Simulation summary

rhombohedral InAlO2 (space group R-3m) / optB88-vdW (remark: doubtful: it includes the strain energy of another functional's geometry) / enthalpy of formation -2.23 eV per atom